Calculated properties

When hexagonal NNb2Ru in P-6m2, hexagonal is calculated with GGA-PBEsol (remark: without LO-TO splitting), the highest zone-center phonon is 530 cm-1.

We ran r2SCAN+D4 on baddeleyite-type lutetium oxide fluoride and found that its mean electronic relative permittivity is 3.145 and its long-wavelength refractive index (mean over directions) is 1.774.